Q: What does WC give for a neutral sulfur-on-tellurium antisite (STe) (site 1 of 3) in a sheet of Bi1 S3 Sb3 Te3 (20 atoms per supercell) (remark: doubtful)?
A: The electron affinity (EA) is 5.00 eV.

Q: What does r²SCAN give for the (100) facet of Ge2 Si1 (C2/m) (17.8 Å slab, dangling bonds saturated with H)?
A: The electron affinity (EA) is 3.42 eV.

Q: What does GGA-PBEsol give for Ge3 Si1 Sn6 (Pm)?
A: The volume is 29.5 Å^3/atom.

Task: estimate the GGA-PBEsol result for the (0001) facet of Ni3 Sn1 (P63/mmc) (6.3 Å slab).
Answer: surface energy γ 1.69 J m-2